DFT results

Al2GaLa5 (space group I4/mcm), neutral Al vacancy defect, simulation box of 32 atoms
functional: vdW-DF2
density of states within about 0.4 eV of the Fermi level: 1.198 states/eV per atom

CoMnRuV(110) (space group F-43m), slab thickness = 8.2 Å
functional: PET-OMat-S (machine-learned potential)
surface energy: 2.22 J/m²

Sc6Ru4CuAu (space group I4/mmm)
functional: SevenNet-0 (machine-learned potential)
shear modulus (Hill average): 29.78 GPa
Young's modulus (Hill average): 83.15 GPa
highest zone-centre vibration of the computed cell: 239.6 cm⁻¹
energy of mixing from Sc3Ru2Au and Sc3Ru2Cu in the P4/mmm structure: 1.402 meV/atom
Poisson's ratio (Hill average): 0.396
longitudinal speed of sound in a polycrystal: 4.823 km/s

Ge2Nb2Ta(100) (space group P4/mbm), slab thickness = 10.2 Å
functional: BEEF-vdW
density of states within about 0.2 eV of the Fermi level: 0.589 states/eV per atom